Computed values

Within LC-ωPBE-D3(BJ)/SMD//B3LYP-D4, B–O cleavage of [B(OH)F2-OSiH3]⁻(aq) by OH⁻(aq) (borosilicate glass cluster model) (3 further explicit waters, etchant at 1 mol/L, dissociative path) (remark: this method missed its lab check; the change with temperature is unreliable; continuum solvation is poor at so high a charge) is found to have a log10 of the Eyring rate per bond in s⁻¹ (80 °C, 1 mol/L of etchant) of -4.1.
the gas-phase dissociation NOI⁻ (in loosely held pieces) → NI + O⁻ was studied in ωB97M-V//ωB97X-D3(BJ) (remark: not checked against measurements), where its dissociation energy at 0 K equals 6.59 eV.